Calculated properties

When a Mo atom (in C2H5Cl3Mo; bonded to C and 3 Cl, and to O of the surface) of the adsorbed product of the step O-MoCl4* + BEt3 → O-MoEtCl3* + BEt2Cl (earlier: MoCl5 binds at O-H and loses Cl as HCl) on (101)-oriented α-cristobalite SiO₂ with a single-silanol surface concentration of 4.9 × 10¹⁴ cm⁻² (surface coverage 0.61 nm⁻²) is calculated with r2SCAN+rVV10 (remark: the product may have lower forms), the bonded Mo–C distance is 2.12 angstrom, the bonded Mo–Cl distance is 2.31 angstrom, the Mo–O bond length to the surface is 1.81 angstrom and the Δz above the uppermost heavy atom of the adsorbate-free surface is 1.5 angstrom.